DFT results

Compound, Symmetry, Method, Result
NiSb2Zr6, No. 189, "the Boltzmann equation for a metal (on r²SCAN's electron-phonon coupling, with PBEsol's spin-orbit correction)", "conduction-electron mean free path at 300 K calculated with r2SCAN plus any correction for spin-orbit interaction 3.6 nm; r2SCAN electron-phonon resistivity at 300 K, SOC-corrected where applicable 56.00 μΩ cm; r2SCAN resistivity of a square wire of width 8 nm at 300 K, including any spin-orbit correction 28.0 μΩ cm; τ_Drude(300 K) 9.2 fs; r2SCAN electrical resistivity anisotropy ratio (max/min, including any SOC correction) 6.95; r2SCAN electron-phonon resistivity at 300 K in the lowest-resistivity direction, including any SOC correction 24.03 μΩ cm"
AlSr2Zn3, No. 187, "phonons alone in r²SCAN, at 300 K", "conduction-electron mean free path at 300 K calculated with r2SCAN plus any correction for spin-orbit interaction 5.1 nm; r2SCAN electron-phonon resistivity at 300 K, SOC-corrected where applicable 27.26 μΩ cm"
MgPt7, No. 225, "the Boltzmann equation for a metal (on r²SCAN's electron-phonon coupling, with PBEsol's spin-orbit correction)", "conduction-electron mean free path at 300 K calculated with r2SCAN plus any correction for spin-orbit interaction 5.4 nm; r2SCAN electron-phonon resistivity at 300 K, SOC-corrected where applicable 16.64 μΩ cm; r2SCAN resistivity of a square wire of width 8 nm at 300 K, including any spin-orbit correction 26.6 μΩ cm; τ_Drude(300 K) 9.1 fs; r2SCAN electrical resistivity anisotropy ratio (max/min, including any SOC correction) 1.00; r2SCAN electron-phonon resistivity at 300 K in the lowest-resistivity direction, including any SOC correction 16.64 μΩ cm"
V2CuC, P63/mmc, "phonons alone in r²SCAN, at 300 K", conduction-electron mean free path at 300 K calculated with r2SCAN plus any correction for spin-orbit interaction 2.7 nm; phonon contribution to the electrical resistivity at 300 K 38.60 μΩ cm